DFT results

Al4Rh4Ir4In3Cd in P-43m was studied in DFT (PBEsol), where its electronic DOS in a window of about ±0.4 eV centered on the Fermi energy equals 0.348 states/eV per atom.
Within DFT (r2SCAN), Bi8PdZnRh2 in I4/mmm is found to have an electronic DOS in a window of about ±0.4 eV centered on the Fermi energy of 0.347 states/eV per atom.
Within TM, Ti2ScBa3O9 in P-3m1 (using the Ba3ScMn2O9 cell parameters) is found to have an electronic DOS in a window of about ±0.4 eV centered on the Fermi energy of 0.552 states/eV per atom.
Within DFT (r2SCAN), Nb2MnPd9 in P4/mmm is found to have an electronic DOS in a window of about ±0.4 eV centered on the Fermi energy of 0.544 states/eV per atom, a spin polarization near the Fermi level of 12.42 %, a G_Hill of 86.65 GPa, a Hill-averaged Young's modulus of 226.0 GPa, a C11 of 279.9 GPa and a C12 of 152.7 GPa.
Within AM05+SOC, Co6TaHf2Sc3 in Cmmm is found to have an electronic DOS in a window of about ±0.4 eV centered on the Fermi energy of 0.874 states/eV per atom, a maximum site-projected spin moment of 0.624 μB and a max. abs. orbital moment on a single atom of 0.048 μB.
Within mBEEF, Co6TaSi5 in Cmmm (external pressure of 6 GPa) is found to have an electronic DOS in a window of about ±0.4 eV centered on the Fermi energy of 0.608 states/eV per atom.
Within DFT (PBEsol), Bi2Ni2Pd2Zr3P2 in Pm is found to have an electronic DOS in a window of about ±0.4 eV centered on the Fermi energy of 0.445 states/eV per atom.
Within HSEsol, CoHf15 in Cmmm is found to have an electronic DOS in a window of about ±0.4 eV centered on the Fermi energy of 1.047 states/eV per atom.
Within r²SCAN+D3(BJ), TaSn3TeSe7 in Pm is found to have an electronic DOS in a window of about ±0.4 eV centered on the Fermi energy of 0.240 states/eV per atom.
Mo15Ta in Pm-3m (under biaxial strain of +0.5% in the (001) plane) was studied in r²SCAN+SOC, where its electronic DOS in a window of about ±0.4 eV centered on the Fermi energy equals 0.563 states/eV per atom.
Zr2TiHfO2 in P1 (external pressure of 1.5 GPa) was studied in WC, where its electronic DOS in a window of about ±0.4 eV centered on the Fermi energy equals 0.388 states/eV per atom.
Within HISS, InAlCu4S6 in Cm (under uniaxial strain of -2% in the [001] direction) is found to have an electronic DOS in a window of about ±0.4 eV centered on the Fermi energy of 0.380 states/eV per atom, an E_strain of 1.652 meV per atom and a uniaxial stress (+ tensile, − compressive) of -1.366 GPa.